Computed values

## NaSm2Rh2 [Immm, no. 71]
the free ion's multiplets results
effective magnetic moment of the free f ion at 300 K: 1.6 μ_B